Task: estimate the DFT (r2SCAN) result for a neutral O vacancy (site 4 of 4) in tantalum niobium oxide TaNbO4 [I4_1, tetragonal] (24-atom cell, μi = μi(pure element)).
Answer: defect formation enthalpy ΔHf 6.31 eV

Task: estimate the r²SCAN+rVV10 result for a neutral Sn vacancy (next to 2 Cu and 6 Ni) in intermetallic AgCuNiSn [R-3m, rhombohedral] (32-atom cell, μi = μi(pure element)).
Answer: defect formation enthalpy ΔHf 1.22 eV